Task: estimate the LAK on r²SCAN geometries result for a Ga atom (bonded to 4 O; 3.62 Å from the defect) at an O vacancy holding one H (charge -1; as H on metal; the missing O was bonded to 1 In and 2 Ga; nearest metals Ga at 1.9 Å, In at 2.0 Å, Ga at 2.4 Å, Ga at 3.4 Å and Ga at 3.6 Å) in amorphous oxide of In and Ga in the atomic ratio 1:5 (remark: such values missed their lab check; a learned potential made the glass; metals trap two of the electrons, and in HSE06 such forms are almost never as stable as charge +1; the sign means little, as η is near 1).
Answer: ⁷¹Ga C_Q 18.7 MHz

Q: What does r²SCAN with semicore states give for a Ga atom (bonded to 4 O at 1.81 to 1.86 Å) in amorphous InGaZnO4 (cooled at 270 K/ps) (defect-free, quenched sample 7) (remark: such values missed their lab check; a learned potential made the glass)?
A: The ⁷¹Ga C_Q is 13.3 MHz.

Q: What does HSE06 on r²SCAN geometries give for a Ga atom (bonded to 4 O at 1.81 to 1.92 Å) (the higher in coupling of 2 such) in amorphous In-Ga-Zn oxide (In:Ga:Zn = 4:2:3) (defect-free, quenched sample 4) (remark: such values missed their lab check; a learned potential made the glass)?
A: The ⁷¹Ga C_Q is 21.0 MHz.

Task: estimate the LAK on r²SCAN geometries result for a Ga atom (bonded to 4 O; 2.39 Å from the defect) at interstitial H (charge -1; as a hydroxyl; nearest metals Ga at 2.4 Å, In at 2.4 Å, Ga at 2.6 Å, Ga at 2.7 Å and Ga at 3.3 Å) in a-InGaZnO (In:Ga:Zn = 1:4:1) (remark: such values missed their lab check; a learned potential made the glass; metals trap two of the electrons, and in HSE06 such forms are almost never as stable as charge +1; includes a lasting rearrangement of the glass).
Answer: ⁷¹Ga C_Q -16.0 MHz

Task: estimate the r2SCAN result for a Ga atom (bonded to 4 O; 3.86 Å from the defect) at interstitial H (charge -1; as a hydroxyl; nearest metals Ga at 2.4 Å, In at 2.5 Å, Ga at 3.0 Å, In at 3.3 Å and Ga at 3.3 Å) in a-InGaZnO (In:Ga:Zn = 1:2:1) (remark: such values missed their lab check; a learned potential made the glass; metals trap two of the electrons, and in HSE06 such forms are almost never as stable as charge +1; includes a lasting rearrangement of the glass).
Answer: ⁷¹Ga C_Q 18.8 MHz and EFG asymmetry parameter η 0.45

Q: What does LAK on r²SCAN geometries give for a Ga atom (bonded to 4 O; 2.77 Å from the defect) at interstitial H (charge +1; as a hydroxyl; nearest metals Ga at 2.3 Å, Ga at 2.3 Å, Ga at 2.8 Å, Ga at 2.8 Å and Ga at 3.2 Å) in am-Ga₂O₃ (remark: such values missed their lab check; a learned potential made the glass)?
A: The ⁷¹Ga C_Q is 13.6 MHz.

Q: What does LAK on r²SCAN geometries give for a Ga atom (bonded to 5 O at 1.90 to 1.97 Å) in a-InGaZnO (In:Ga:Zn = 2:3:1) (pristine structure from quench run 1) (remark: such values missed their lab check; a learned potential made the glass)?
A: The ⁷¹Ga C_Q is -13.8 MHz.

Q: What does LAK on r²SCAN geometries give for a Ga atom (bonded to 5 O; to 4 O without the defect; 3.54 Å from the defect) at an O vacancy (charge +2; the missing O was bonded to 2 In and 2 Ga; nearest metals In at 2.2 Å, Ga at 2.2 Å, Ga at 2.3 Å, In at 2.4 Å and In at 3.0 Å) in a-InGaZnO (In:Ga:Zn = 3:2:1) (remark: such values missed their lab check; a learned potential made the glass; includes a lasting rearrangement of the glass)?
A: The ⁷¹Ga C_Q is -20.8 MHz.

Q: What does LAK on r²SCAN geometries give for a Ga atom (bonded to 5 O; 3.65 Å from the defect) at an O vacancy holding two H (charge +2; as one H on metal and a hydroxyl; the missing O was bonded to 1 In, 1 Ga and 2 Zn; nearest metals Zn at 1.8 Å, Zn at 2.0 Å, Ga at 2.2 Å, In at 2.9 Å and Zn at 3.3 Å) in a-InGaZnO (In:Ga:Zn = 2:1:2) (remark: such values missed their lab check; a learned potential made the glass)?
A: The ⁷¹Ga C_Q is -15.5 MHz.

Q: What does LAK on r²SCAN geometries give for a Ga atom (bonded to 4 O; to 5 O without the defect; 2.40 Å from the defect) at an O vacancy (charge 0; the missing O was bonded to 1 In and 2 Ga; nearest metals Ga at 1.5 Å, In at 1.9 Å, Ga at 2.4 Å, Ga at 2.7 Å and Ga at 3.5 Å) in amorphous oxide of In and Ga in the atomic ratio 3:1 (remark: such values missed their lab check; a learned potential made the glass; the sign means little, as η is near 1)?
A: The ⁷¹Ga C_Q is -20.4 MHz.

Q: What does r2SCAN give for a Ga atom (bonded to 5 O; 2.41 Å from the defect) at interstitial H (charge +1; as a hydroxyl; nearest metals Zn at 2.3 Å, Ga at 2.4 Å, Zn at 2.7 Å, In at 2.8 Å and Ga at 2.9 Å) in a-InGaZnO (In:Ga:Zn = 3:1:2) (remark: such values missed their lab check; a learned potential made the glass)?
A: The ⁷¹Ga C_Q is -15.1 MHz and the EFG asymmetry parameter η is 0.45.

Q: What does HSE06 on r²SCAN geometries give for a Ga atom (bonded to 5 O at 1.86 to 2.00 Å) in amorphous oxide of Ga and Zn in the atomic ratio 5:1 (pristine structure from quench run 2) (remark: such values missed their lab check; a learned potential made the glass)?
A: The ⁷¹Ga C_Q is 6.1 MHz.